Simulation summary

Ni2Mn3GaO8 in P2/c, #13
functional: PBE+U
a-axis length: 6.127 Å
unit-cell parameter b: 6.121 Å
c-axis lattice parameter: 10.19 Å
β (conventional cell): 126.0 degrees